First-principles data

r2SCAN+U gives Pu2Cl5 in C2/c an E$_{form}$ of -2.45 eV per atom.